Formula	Space group	Case	Functional	Result
tetragonal IrNbZr2	P4/mmm	193Ir Mössbauer spectrum	r²SCAN	nuclear quadrupole splitting of Ir 4.24 mm/s; zz component of the Ir electric-field-gradient tensor in its principal axis system 27.5 ×10²¹ V/m²; EFG asymmetry parameter η at the Ir site 0.00
monoclinic Al2AuZr2	C2/m	197Au Mössbauer spectrum	r²SCAN	nuclear quadrupole splitting of Au 1.90 mm/s; zz component of the Au electric-field-gradient tensor in its principal axis system 17.6 ×10²¹ V/m²; EFG asymmetry parameter η at the Au site 0.29
Mg2IrSn	P63/mmc	193Ir Mössbauer spectrum	r²SCAN	nuclear quadrupole splitting of Ir -0.89 mm/s; zz component of the Ir electric-field-gradient tensor in its principal axis system -5.75 ×10²¹ V/m²; EFG asymmetry parameter η at the Ir site 0.00
hexagonal Al3AuCuNiZr3	P-6	197Au Mössbauer spectrum	r²SCAN	nuclear quadrupole splitting of Au -1.14 mm/s; zz component of the Au electric-field-gradient tensor in its principal axis system -10.7 ×10²¹ V/m²; EFG asymmetry parameter η at the Au site 0.00
tetragonal AuCo3Sc4	P4/mmm	197Au Mössbauer spectrum	r²SCAN	nuclear quadrupole splitting of Au 0.11 mm/s; zz component of the Au electric-field-gradient tensor in its principal axis system 1.04 ×10²¹ V/m²; EFG asymmetry parameter η at the Au site 0.00
orthorhombic AuRhGd2	Amm2	197Au Mössbauer spectrum	r²SCAN	nuclear quadrupole splitting of Au 1.80 mm/s; zz component of the Au electric-field-gradient tensor in its principal axis system 15.9 ×10²¹ V/m²; EFG asymmetry parameter η at the Au site 0.64
orthorhombic Zn2AuHf	Cmcm	197Au Mössbauer spectrum	r²SCAN	nuclear quadrupole splitting of Au 2.68 mm/s; zz component of the Au electric-field-gradient tensor in its principal axis system 25.0 ×10²¹ V/m²; EFG asymmetry parameter η at the Au site 0.23
tetragonal PtIrSrGe2	P4/nmm	193Ir Mössbauer spectrum	r²SCAN	nuclear quadrupole splitting of Ir 1.26 mm/s; zz component of the Ir electric-field-gradient tensor in its principal axis system 8.17 ×10²¹ V/m²; EFG asymmetry parameter η at the Ir site 0.00
La5PdAu2	Pbam	197Au Mössbauer spectrum	r²SCAN	nuclear quadrupole splitting of Au -3.24 mm/s; zz component of the Au electric-field-gradient tensor in its principal axis system -29.1 ×10²¹ V/m²; EFG asymmetry parameter η at the Au site 0.55
HfIrAu	I4mm	193Ir Mössbauer spectrum	r²SCAN	nuclear quadrupole splitting of Ir -5.58 mm/s; zz component of the Ir electric-field-gradient tensor in its principal axis system -36.2 ×10²¹ V/m²; EFG asymmetry parameter η at the Ir site 0.00
hexagonal IrNiNb	P63/mmc	193Ir Mössbauer spectrum	r²SCAN	nuclear quadrupole splitting of Ir -3.84 mm/s; zz component of the Ir electric-field-gradient tensor in its principal axis system -24.9 ×10²¹ V/m²; EFG asymmetry parameter η at the Ir site 0.00
monoclinic Ir2Sr2Ge	C2/c	193Ir Mössbauer spectrum	r²SCAN	nuclear quadrupole splitting of Ir -3.55 mm/s; zz component of the Ir electric-field-gradient tensor in its principal axis system -21.3 ×10²¹ V/m²; EFG asymmetry parameter η at the Ir site 0.70
monoclinic Ir2Sr2Si	C2/c	193Ir Mössbauer spectrum	r²SCAN	nuclear quadrupole splitting of Ir -5.47 mm/s; zz component of the Ir electric-field-gradient tensor in its principal axis system -33.5 ×10²¹ V/m²; EFG asymmetry parameter η at the Ir site 0.60
monoclinic Zn5Au2	C2/c	197Au Mössbauer spectrum	r²SCAN	nuclear quadrupole splitting of Au -1.04 mm/s; zz component of the Au electric-field-gradient tensor in its principal axis system -9.19 ×10²¹ V/m²; EFG asymmetry parameter η at the Au site 0.66
tetragonal Ir4Y5Ge10	P4/mbm	193Ir Mössbauer spectrum	r²SCAN	nuclear quadrupole splitting of Ir -1.56 mm/s; zz component of the Ir electric-field-gradient tensor in its principal axis system -9.14 ×10²¹ V/m²; EFG asymmetry parameter η at the Ir site 0.81
monoclinic IrMg13	C2/m	193Ir Mössbauer spectrum	r²SCAN	nuclear quadrupole splitting of Ir 0.55 mm/s; zz component of the Ir electric-field-gradient tensor in its principal axis system 3.32 ×10²¹ V/m²; EFG asymmetry parameter η at the Ir site 0.68
Ir2TaIn	P4/mmm	193Ir Mössbauer spectrum	r²SCAN	nuclear quadrupole splitting of Ir 1.53 mm/s; zz component of the Ir electric-field-gradient tensor in its principal axis system 9.91 ×10²¹ V/m²; EFG asymmetry parameter η at the Ir site 0.00
triclinic Ir2Nb3Se10	P-1	193Ir Mössbauer spectrum	r2SCAN+rVV10	nuclear quadrupole splitting of Ir 2.51 mm/s; zz component of the Ir electric-field-gradient tensor in its principal axis system 15.9 ×10²¹ V/m²; EFG asymmetry parameter η at the Ir site 0.40
tetragonal IrNiSbO6	P42nm	193Ir Mössbauer spectrum	r²SCAN	nuclear quadrupole splitting of Ir 3.60 mm/s; zz component of the Ir electric-field-gradient tensor in its principal axis system 23.1 ×10²¹ V/m²; EFG asymmetry parameter η at the Ir site 0.25
tetragonal Al2Ir2Ni2MnTi	P-4m2	193Ir Mössbauer spectrum	r²SCAN	nuclear quadrupole splitting of Ir -1.14 mm/s; zz component of the Ir electric-field-gradient tensor in its principal axis system -7.28 ×10²¹ V/m²; EFG asymmetry parameter η at the Ir site 0.34
monoclinic SnAlAu	C2/m	197Au Mössbauer spectrum	r²SCAN	nuclear quadrupole splitting of Au -1.13 mm/s; zz component of the Au electric-field-gradient tensor in its principal axis system -10.2 ×10²¹ V/m²; EFG asymmetry parameter η at the Au site 0.50
Zr6Pd5Au	C2/m	197Au Mössbauer spectrum	r²SCAN	nuclear quadrupole splitting of Au -1.24 mm/s; zz component of the Au electric-field-gradient tensor in its principal axis system -11.5 ×10²¹ V/m²; EFG asymmetry parameter η at the Au site 0.27
monoclinic Au2Cu5Pd5	C2/m	197Au Mössbauer spectrum	r²SCAN	nuclear quadrupole splitting of Au -0.83 mm/s; zz component of the Au electric-field-gradient tensor in its principal axis system -6.90 ×10²¹ V/m²; EFG asymmetry parameter η at the Au site 0.91
Mg3Pd3Au2	Pmmm	197Au Mössbauer spectrum	r²SCAN	nuclear quadrupole splitting of Au 1.50 mm/s; zz component of the Au electric-field-gradient tensor in its principal axis system 12.6 ×10²¹ V/m²; EFG asymmetry parameter η at the Au site 0.89
cubic Au4Mg4Ba3	I-43m	197Au Mössbauer spectrum	r²SCAN	nuclear quadrupole splitting of Au -1.94 mm/s; zz component of the Au electric-field-gradient tensor in its principal axis system -18.3 ×10²¹ V/m²; EFG asymmetry parameter η at the Au site 0.00
monoclinic AuPd8Sb2	Cm	197Au Mössbauer spectrum	r²SCAN	nuclear quadrupole splitting of Au 1.11 mm/s; zz component of the Au electric-field-gradient tensor in its principal axis system 10.2 ×10²¹ V/m²; EFG asymmetry parameter η at the Au site 0.39
tetragonal IrMg2	I4/mmm	193Ir Mössbauer spectrum	r²SCAN	nuclear quadrupole splitting of Ir 1.28 mm/s; zz component of the Ir electric-field-gradient tensor in its principal axis system 8.30 ×10²¹ V/m²; EFG asymmetry parameter η at the Ir site 0.00
Ag2AuZn2	C2/m	197Au Mössbauer spectrum	r²SCAN	nuclear quadrupole splitting of Au 0.36 mm/s; zz component of the Au electric-field-gradient tensor in its principal axis system 3.28 ×10²¹ V/m²; EFG asymmetry parameter η at the Au site 0.53
orthorhombic In2Au2Sc3	Cmmm	197Au Mössbauer spectrum	r²SCAN	nuclear quadrupole splitting of Au 3.76 mm/s; zz component of the Au electric-field-gradient tensor in its principal axis system 35.4 ×10²¹ V/m²; EFG asymmetry parameter η at the Au site 0.13
monoclinic IrGaSe3	P21/m	193Ir Mössbauer spectrum	r2SCAN+rVV10	nuclear quadrupole splitting of Ir 2.10 mm/s; zz component of the Ir electric-field-gradient tensor in its principal axis system 12.2 ×10²¹ V/m²; EFG asymmetry parameter η at the Ir site 0.87
orthorhombic AuYRaSe3	Cmcm	197Au Mössbauer spectrum	r2SCAN+rVV10	nuclear quadrupole splitting of Au -0.96 mm/s; zz component of the Au electric-field-gradient tensor in its principal axis system -8.33 ×10²¹ V/m²; EFG asymmetry parameter η at the Au site 0.75
cubic Ir4ZrMg3	Im-3m	193Ir Mössbauer spectrum	r²SCAN	nuclear quadrupole splitting of Ir 1.76 mm/s; zz component of the Ir electric-field-gradient tensor in its principal axis system 11.4 ×10²¹ V/m²; EFG asymmetry parameter η at the Ir site 0.00